Calculated properties

Task: estimate the Boltzmann equation in r2SCAN+rVV10 result for Y4AuTe3 (space group Pm-3m) (temperature: 300) (remark: without scattering by electrons; metallic, and in good metals electrons carry most of the heat; the lattice part leaves out scattering by electrons, so may be too high).
Answer: direction-averaged lattice thermal conductivity κ_L at room temperature from dispersion-corrected r2SCAN 10.25 W/mK, minimum principal component of κ_ph(300 K) from the BTE at the r²SCAN level 10.25 W/mK and lattice thermal conductivity anisotropy ratio κ_max/κ_min at room temperature (BTE, r2SCAN) 1.00

Q: What does Boltzmann equation in r2SCAN+rVV10 give for Hg2CdTe2S (space group Imm2) (temperature: 300) (remark: without scattering by electrons)?
A: The direction-averaged lattice thermal conductivity κ_L at room temperature from dispersion-corrected r2SCAN is 0.507 W/mK, the minimum principal component of κ_ph(300 K) from the BTE at the r²SCAN level is 0.41 W/mK and the lattice thermal conductivity anisotropy ratio κ_max/κ_min at room temperature (BTE, r2SCAN) is 1.55.